Calculated properties

DFT-PBE run on TaNbCN in P3m1 finished: density of states within about 0.2 eV of the Fermi energy = 0.523 states/eV per atom, mean Fermi velocity ⟨v_F⟩ = 3.644 10⁵ m/s
DFT-PBEsol run on zinc, (10-10)-cut slab, with a thickness of about 12 Å finished: density of states within about 0.2 eV of the Fermi energy = 0.279 states/eV per atom
DFT-PBEsol run on PdSn4 in Ccce, (001) surface, 9.8 Å film finished: density of states within about 0.2 eV of the Fermi energy = 0.642 states/eV per atom
DFT-PBEsol run on rock-salt LuBi in Fm-3m, (001) surface, 15.3 Å film finished: density of states within about 0.2 eV of the Fermi energy = 0.152 states/eV per atom
DFT-PBEsol run on nickel monosilicide, (010)-cut slab, thickness ≈ 10 Å, Pt substituted for the outermost Ni finished: density of states within about 0.2 eV of the Fermi energy = 0.286 states/eV per atom
DFT-PBEsol run on FePdNi in Imm2 finished: density of states within about 0.2 eV of the Fermi energy = 0.729 states/eV per atom, mean Fermi velocity ⟨v_F⟩ = 3.721 10⁵ m/s, degree of spin polarisation around E_F = -57.06 %, maximum local spin moment = 2.854 Bohr magnetons
DFT-PBE run on (10-10)-oriented Fe2P-type Pt2Ge surface, film 5.9 angstroms in thickness finished: density of states within about 0.2 eV of the Fermi energy = 0.482 states/eV per atom
DFT-PBE run on (100)-oriented MnP-type platinum silicide surface, film 11.3 angstroms in thickness finished: density of states within about 0.2 eV of the Fermi energy = 0.285 states/eV per atom
DFT (LDA) run on (11-20)-oriented ordered Ta0.5Nb0.5N surface in P-6m2, film 4.4 angstroms in thickness finished: density of states within about 0.2 eV of the Fermi energy = 0.926 states/eV per atom
DFT (LDA) run on (100)-oriented barium monosilicide surface in Cmcm, film 12.3 angstroms in thickness finished: density of states within about 0.2 eV of the Fermi energy = 0.681 states/eV per atom
PBE+D3(BJ) run on (100)-oriented Sn2AuCu2Ag surface in I4mm, film 8.2 angstroms in thickness (remark: doubtful) finished: density of states within about 0.2 eV of the Fermi energy = 0.401 states/eV per atom
DFT-PBEsol run on Mo2W in Cmcm finished: density of states within about 0.2 eV of the Fermi energy = 0.553 states/eV per atom